First-principles data

bond scission of adsorbed AlHF that gives AlF* and H* on ruthenium (0001) by optB88-vdW//rev-vdW-DF2 (remark: the same calculation in rev-vdW-DF2 missed its lab check) -> forward barrier E_a,fwd, referenced to the adsorbed reactant 0.05 eV
the gas-phase reaction In(OMe)3 + H2S → In(OMe)2(SH) + MeOH by CCSD(T)//PBE0-D3(BJ) (remark: not checked against measurements) -> heat of reaction at 298 K (ΔH, negative if exothermic) -67.8 kJ mol⁻¹
electron-attachment-induced cleavage of vapor-phase SeHI into neutral SeH and the atomic iodine anion by ωB97M-V//ωB97X-D3(BJ) (remark: not checked against measurements) -> thermochemical threshold E_th(0 K) -1.33 eV
SiO2 in non-crystalline form, one NO molecule, at one cell's bottleneck, in a ring of 7 Si and 7 O atoms, centred 2.07 Å from the nearest atom of the undisturbed glass, closest contact N to O 2.58 Å by r2SCAN on r2SCAN+rVV10 geometries (remark: not checked against measurements; a learned potential made the glass; the search can miss sites where the gas takes an electron or reacts) -> permeation activation energy E_P (maximum along the most favorable pathway through the glass, measured from the free gas) 0.78 eV, energy barrier for diffusion along the easiest path through the glass (highest point minus lowest-energy site) 0.90 eV
amorphous InGaZnO4 of low density (5.53 g/cm³), Zn atom (neighbours O at 1.94, 1.99 and 2.02 Å; H at 1.65 Å; nearest metal Zn at 2.92 Å; 1.65 Å from the defect) at interstitial H (charge -1; as H on metal; nearest metals Zn at 1.7 Å, Zn at 1.7 Å, Ga at 3.3 Å, Zn at 3.5 Å and In at 3.7 Å) by DFT-r2SCAN (remark: such values missed their lab check; a learned potential made the glass; usually not the lowest form at this charge) -> nuclear quadrupole coupling constant C_Q of ⁶⁷Zn -10.8 MHz, EFG asymmetry parameter η 0.61
cubic copper (No. 225), Cu vacancy hopping, path: a nearest-neighbour hop by DFT-r2SCAN -> diffusion barrier 0.80 eV
amorphous In2O3, O atom (bonded to 3 In; 3.81 Å from the defect) (the lower in shift of 2 such) at interstitial H (charge -1; as a hydroxyl; nearest metals In at 2.6 Å, In at 2.7 Å, In at 2.8 Å, In at 2.8 Å and In at 3.1 Å) by DFT-r2SCAN (remark: not checked against measurements; a learned potential made the glass; it may ionize in a larger cell; metals trap two of the electrons, and in HSE06 such forms are almost never as stable as charge +1; includes a lasting rearrangement of the glass; without the cell's charged background, about 0.2 eV higher per unit of positive charge; with the core hole its sign may differ) -> initial-state O 1s core-level shift (CLS) from the mean O binding energy in the defect-free film -0.55 eV, initial-state contribution to the O 1s binding energy shift, referenced to the same atom with no defect present 0.04 eV
gas-phase dissociative ionization e⁻ + AlH2Ph → AlHPh⁺ + H + 2 e⁻ by ωB97M-V//ωB97X-D3(BJ) (remark: not checked against measurements) -> thermochemical threshold E_th(0 K) 10.03 eV
the gas-phase ion-pair formation e⁻ + SiBr(OMe)3 → SiBr(OMe)2⁻ + OCH3⁺ (rearranged) + e⁻ by PBE0-D3(BJ)//ωB97X-D3(BJ) (remark: not checked against measurements) -> thermochemical threshold E_th(0 K) 10.17 eV
Si27C18O45H54 supercell representing low-k OSG (SiCOH) with 2 terminal methyls per 3 Si, one HCl molecule, at one cell's bottleneck, centred 1.39 Å from the nearest atom of the undisturbed glass, closest contact H to O 1.99 Å by transition-state theory on r2SCAN+rVV10 (remark: not checked against measurements; the glass is a bond-switching model; may hold only below about 10^5 Pa; uncertain by an order of magnitude or more; a real film may be far more permeable) -> cell-specific log10 permeability (mol/(m s Pa), dilute gas, T = 25 °C) -23.5
sublimation Al2(C6H12NO)2(Me)4(s) → Al2(C6H12NO)2(Me)4(g) (C6H12NO has SMILES CC([O-])=NC(C)(C)C), molecular crystal, space group C2 by rev-vdW-DF2 (remark: this method missed its lab check on differences between like compounds) -> Δ_subE_ZPE -5.2 kJ mol⁻¹
free pair of neutral argon and gallium atoms, lowest electronic state found, relative to the separate atoms by scalar-relativistic ωB97M-V (remark: not checked against measurements) -> pair potential V(r) at r = 3 Å 0.042 eV, pair potential V(r) at r = 3.25 Å -0.005 eV